{"formula": "BiScO3", "sg": "R-3", "xc": "DD-r2SCANH with spin-orbit coupling", "calculated band gap [eV]": 4.8}